First-principles data

With HSE, we obtain for the (100) surface plane of AgAsNa2S4 (#82) (10.5 Å thin film) an IP of 6.30 eV.
With HSE06@PBE, we obtain for the (100) surface of InAlPAs (Pmn21) (10.2 Å film) an IP of 5.74 eV.
Calculations on the (010) surface plane of BiClO2Sr (#11) (4.2 Å thin film) with GGA-PBEsol yield an IP of 5.83 eV.
Calculations on the (100) surface plane of BiOS (#139) (7.8 Å thin film) with DFT-LDA yield an IP of 4.80 eV.
With TASK, we obtain for the (100) surface plane of Al4GaN5 (#82) (13.9 Å thin film) an IP of 5.70 eV.
With rev-vdW-DF2, we obtain for the (110) surface plane of La2STe2 (#36) (8.7 Å thin film) an IP of 4.98 eV.
With HSE06+D3, we obtain for an ultrathin sheet of HfS2 (#166) (4L) an IP of 6.99 eV.
With HSE, we obtain for the (100) surface plane of F2O3Sr2Ti (#129) (3.8 Å thin film) an IP of 7.02 eV.
With r2SCAN+rVV10, we obtain for the (010) surface plane of Ag2S6Sc2Sn (#12) (11.2 Å thin film) an IP of 5.58 eV.
With WC, we obtain for the (001) surface plane of B1 BrK (19.7 Å thin film) an IP of 6.01 eV. Experiment gives BrK (Fm-3m) an ionisation energy of 8.37 eV (photoelectric threshold).
Calculations on an ultrathin sheet of GeI2 (#164) (2L) with rev-vdW-DF2 yield an IP of 6.04 eV.
Calculations on the (11-20) surface plane of AsAuHLa (#156) (6.5 Å thin film) with r²SCAN yield an IP of 4.22 eV.
Calculations on an ultrathin sheet of S2Ti (#186) (5L) with HSE06+D3 (remark: doubtful) yield an IP of 6.24 eV.
With HISS, we obtain for the (11-20) surface of Cs2K2HgSb2 (R-3m) (15.2 Å film) an IP of 3.18 eV.
Calculations on the (001) surface plane of CuO8P2Sr2 (#12) (6.3 Å thin film) with r²SCAN (remark: not the ground state) yield an IP of 5.90 eV.
With GGA-PBEsol, we obtain for the (010) surface plane of La2MgO6Zr (#14) (11.5 Å thin film) an IP of 5.58 eV.
Calculations on the (010) surface plane of GeMg2O6Si (#14) (10.1 Å thin film) with DFT-LDA yield an IP of 6.56 eV.
With PBE0@PBE, we obtain for the (110) surface of zinc-blende CdSe (F-43m) (4.3 Å film) an IP of 6.70 eV. As measured, CdSe (wurtzite, P63mc) has an ionisation energy of 6.62 eV ((110) face, photothreshold).
Calculations on the (100) surface of Pb3CdS4 (Imm2) (4.1 Å film) with r²SCAN yield an IP of 5.22 eV.
Calculations on the (010) surface plane of Cu3O4Ti (#8) (5.9 Å thin film) with HSE yield an IP of 6.14 eV.
Calculations on the (100) surface of RbNa2AuO2 (Pnnm) (11.2 Å film) with r²SCAN yield an IP of 3.46 eV.
Calculations on the (10-10) surface plane of I2RbTl (#166) (4.3 Å thin film) with HSE yield an IP of 5.80 eV.
With HSE03, we obtain for the (100) surface plane of Al2As2InSb (#119) (10.6 Å thin film) an IP of 5.19 eV.
With r²SCAN, we obtain for the (11-20) surface plane of AlInO3 (#161) (7.7 Å thin film) an IP of 6.79 eV.